Calculated properties

Q: What does rev-vdW-DF2 give for the transfer of one hydrogen atom from SiH3Cl* to the surface, leaving SiH2Cl*, on Ni/Si-terminated NiSi(111) at an initial coverage of 7.8 Ni* per nm² (surface cell area 1.16 nm²) (remark: this method missed its lab check on clean surfaces' barriers; the saddle is mainly another motion than the bond's breaking; it binds differently on the clean surface; the clean surface's value is doubtful)?
A: The energy of the transition state less that on the clean surface, both relative to the gas is -1.32 eV.